Q: What does HSE06 on r2SCAN geometries give for an O atom (bonded to 2 In and 2 Zn; 3.20 Å from the defect) at an O vacancy holding one H (charge -1; as H on metal; the missing O was bonded to 2 In and 2 Zn; nearest metals Zn at 1.7 Å, Zn at 2.0 Å, In at 2.1 Å, In at 2.1 Å and In at 3.1 Å) in amorphous oxide with a metal composition of In:Ga:Zn = 1:1:2 (remark: such values missed their lab check; a learned potential made the glass; it may ionize in a larger cell; metals trap two of the electrons, and in HSE06 such forms are almost never as stable as charge +1; the sign means little, as η is near 1)?
A: The oxygen-17 quadrupolar coupling C_Q is 1.98 MHz.

Task: estimate the r2SCAN result for AlSb (F-43m) with C on 3.12% of the Al sites (5.4×10²⁰ cm⁻³) (periodic array of neutral dopants, at the undoped r2SCAN+rVV10 lattice, no spin-orbit coupling) (remark: not checked against measurements).
Answer: theoretical shift in bandgap energy from the undoped to the doped crystal (host-like band edges) -0.022 eV

Task: estimate the rev-vdW-DF2 with spin-orbit coupling result for a 5-layer stack of InSe in AbbA BccB AbbA CaaC AbbA stacking (sites lettered from the bottom, anions in capitals) (remark: not checked against measurements).
Answer: difference in mean electrostatic potential at the atomic sites (layer 2 minus layer 1, counted from the bottom) 10.2 mV, difference in mean electrostatic potential at the atomic sites (layer 3 minus layer 2, counted from the bottom) 12.7 mV, difference in mean electrostatic potential at the atomic sites (layer 4 minus layer 3, counted from the bottom) 7.6 mV and difference in mean electrostatic potential at the atomic sites (layer 5 minus layer 4, counted from the bottom) -32.9 mV

Task: estimate the PBEsol on HSE06 geometries result for B on Al's site next to interstitial N in wurtzite AlN (space group P63mc) (charge +1, spin 1, about Cs symmetry, nucleus: Al with 4 N at 1.84 to 1.89 Å, 2.66 Å from the atom with the most spin, mean of 2 alike) (remark: the ground state is unsure).
Answer: ²⁷Al nuclear quadrupole coupling constant (NQCC) 11.7 MHz and Voronoi atomic spin population ρ 0.033 electrons

Q: What does rev-vdW-DF2 give for an ordered monolayer of the alcohol C10H5F17O (R-OH → RO* + ½ H2, R = 1H,1H,2H,2H-perfluorodecyl) on clean Cu(100) (2.25 molecules/nm², 1 per cell) (remark: this kind of calculation missed its lab check)?
A: The molecular layer thickness, taken as the vertical distance from the uncoated surface's top atom to the layer's top atom, H not counted is 10.0 Å.

Task: estimate the PW6B95-D3(BJ)//ωB97X-D3(BJ) result for the product complex in the SiHI2 + NH3 abstraction channel of the gas-phase SiH2I2 + NH2 reaction (spin-1/2 state) (remark: not checked against measurements).
Answer: H(298 K) − ΣH(free reactants, 298 K) -118.5 kJ/mol

Q: What does optB88-vdW//rev-vdW-DF2 give for the elementary step HfF4(ads) + SiI3(ads) → HfF3(ads) + SiFI3(ads) on Si-terminated HfSi(210) (b < c < a axis setting) (remark: this method puts whole depositions too far uphill; an adsorbate has partly split)?
A: The reaction energy relative to isolated adsorbed species, without coadsorbate interactions is 1.02 eV.

Task: estimate the PBEsol on HSE06 geometries result for the F-Cl pair (F_O–Cl_O) in α-Al2O3 (charge +1, spin 1/2, about C1 symmetry, nucleus: Cl with 4 Al at 2.17 to 2.30 Å, part of the defect, 3.86 Å from the atom with the most spin) (remark: this charge is never the stable one; the isotropic part lacks core polarization; in a test radical the isotropic part was over 25% off the all-electron value).
Answer: isotropic hyperfine parameter A_iso of chlorine-35 45.8 MHz and b(³⁵Cl) (with A∥ = a + 2b) 1.22 MHz